HSE06 run on Fe13Co2Pt [P4/mmm] finished: electronic density of states near the Fermi level (within about 0.4 eV) = 0.362 states/eV per atom, spin polarisation in the vicinity of the Fermi level = -41.96 %, largest local magnetic moment (spin contribution) = 3.114 Bohr magnetons
r²SCAN+rVV10 run on RuIrNi2Al4 [No. 166], (11-20) slab, 10.4 Å film finished: workfunction = 5.00 eV
MS2 run on Cu5AuSn2 [No. 38] (remark: doubtful: it includes the strain energy of another functional's geometry) finished: formation energy per atom = -0.05 eV/atom
SevenNet-0 (machine-learned potential) run on Ca4MgNbO6 [No. 12] finished: cell volume per atom = 12.7 Å3/atom
r2SCAN run on V3W [No. 63], (0 0 1) slab, 8.5 Å film finished: average nearest-neighbor distance ⟨dNN⟩ = 2.521 Å, height difference between the highest and lowest nuclei in the film = 6.319 Å, smallest interatomic separation = 2.499 Å
r2SCAN run on Rh2Al5 [No. 194] finished: formation energy per atom = -0.80 eV/atom
r2SCAN run on LaPb [No. 141], (0 0 1) slab, 22.1 Å film finished: average nearest-neighbor distance ⟨dNN⟩ = 3.362 Å, height difference between the highest and lowest nuclei in the film = 20.22 Å, smallest interatomic separation = 3.358 Å
PBEsol run on rutile RuO2, nitrogen dopant on an oxygen site, 25% N finished: electronic density of states near the Fermi level (within about 0.4 eV) = 0.814 states/eV per atom
vdW-DF-cx run on Pd6AgGa2 [No. 69] (remark: doubtful: it includes the strain energy of another functional's geometry) finished: formation energy per atom = -0.39 eV/atom
r2SCAN run on HfCo4As2 [No. 136] finished: electronic density of states near the Fermi level (within about 0.4 eV) = 0.619 states/eV per atom, spin polarisation in the vicinity of the Fermi level = -49.47 %, largest local magnetic moment (spin contribution) = 1.571 Bohr magnetons
HSE06 run on La5Ag4Cu [No. 123], (1 0 1) slab, 3.6 Å film finished: workfunction = 3.16 eV
PBEsol run on Cu2GeS3 [No. 43], phosphorus dopant on a sulfur site (site 1 of 3), 1 in 12 finished: substitution energy E_sub = 1.01 eV